Calculated properties

HfO8Sb2Sr (P-3, trigonal), fixed SrHfP2O8 cell; MGGAC; average electron effective mass 0.44 m_0
CdMg2Te5Zn2 (I-4m2, tetragonal); PBEsol+D3(BJ); average electron effective mass 0.11 m_0
AgLaO3 (Ama2, orthorhombic); optB88-vdW (remark: doubtful); average electron effective mass 2.57 m_0
Au2F6Ti (P-31m, trigonal); rMS-RPBEl; average electron effective mass 0.82 m_0
BeAg2SiTe3S (P1); TASK; average electron effective mass 0.35 m_0
C5H4O3 (P21/c, monoclinic), under an applied pressure of 2 GPa; HSE06+D3 (remark: doubtful); average electron effective mass 2.45 m_0
Li14N6O3P2 (P-3, trigonal), biaxially strained by -1.2% in the (0001) plane; TPSS (remark: doubtful); average electron effective mass 0.65 m_0
Br3CsMn (P63/mmc, hexagonal), biaxially strained by -2% in the (0001) plane; r²SCAN (remark: not the ground state); average electron effective mass 1.41 m_0
F2H2OV2 (C2/c, monoclinic), shear strain of +2.4% between the [010] and [001] directions; optB88-vdW; average electron effective mass 2.34 m_0
MgZn3Po4 (P-43m); r²SCAN; average electron effective mass 0.03 m_0
HgS4Zn3 (P3m1, trigonal), biaxially strained by -2% in the (0001) plane; GGA-PBEsol; average electron effective mass 0.13 m_0
B2PbS4 (I422, tetragonal); r²SCAN (remark: doubtful); average electron effective mass 1.18 m_0
chalcopyrite As2GeMg, biaxially strained by -1.2% in the (100) plane; DFT-LDA; average electron effective mass 0.06 m_0
AuH6LiRb2 (I4/mmm, tetragonal); HSE; average electron effective mass 0.89 m_0
Cs3F3O3Te (R3, rhombohedral); r²SCAN; average electron effective mass 0.66 m_0
CsTe4TlY2 (P-6m2, hexagonal); r²SCAN; average electron effective mass 0.56 m_0
CH3I (P21/c, monoclinic); PBEsol+D3(BJ); average electron effective mass 1.56 m_0
Ca2O4Sn (Pbam, orthorhombic); PBEsol+D3(BJ); average electron effective mass 0.37 m_0
γ-O3W, shear strain of +1.5% between the [010] and [001] directions; HISS; average electron effective mass 0.42 m_0 [experiment: unstrained O3W (P21/c): electron mass 0.9 m_e (298 K, approximate value)]
Mg2PbSe2SnTe2 (P3m1, trigonal), under biaxial strain of -3% in the (0001) plane, other dimensions fixed; WC; average electron effective mass 0.37 m_0
moganite (SiO2) (C2/c), +3% uniaxial strain along [100], other dimensions held; r²SCAN; average electron effective mass 0.50 m_0 [experiment: SiO2 (amorphous): electron mass 0.5 m_e (film, tunnelling effective mass, thermally grown thin oxide, Fowler-Nordheim tunnelling)]
Tl2SeCl4Br2 (I4/mmm), +3% biaxial strain in the (001) plane, other dimensions held; r²SCAN; average electron effective mass 0.54 m_0
CdO6SiZn3 (R3m, rhombohedral); r²SCAN; average electron effective mass 0.21 m_0
Sc2TaNbO8 (Pnc2); r²SCAN; average electron effective mass 1.57 m_0
GeO8Si2Ti (Pm, monoclinic); mTASK; average electron effective mass 1.21 m_0
I2Pb3SeTe (Cm, monoclinic); GGA-PBEsol; average electron effective mass 0.29 m_0
CaPbSnSrTe4 (P2/m, monoclinic), ε_[010] = +1%, uniaxial; MVS; average electron effective mass 0.28 m_0
C12H12N2Se2 (P-1, triclinic); DFT-LDA; average electron effective mass 2.01 m_0
MgO3Ti (P4mm, tetragonal), fixed MgHfO3 cell; r²SCAN (remark: doubtful); average electron effective mass 1.03 m_0
FrRb2Te4V (I-42m, tetragonal), fixed FrRb2TaTe4 cell; SOGGA11; average electron effective mass 1.44 m_0
Li2O7Si3 (Pbcm, orthorhombic), ε_[100] = +1.6%, uniaxial; r2SCAN+rVV10; average electron effective mass 0.55 m_0
Na2S3Sb2Se (C2/m, monoclinic); MS-B86bl; average electron effective mass 0.26 m_0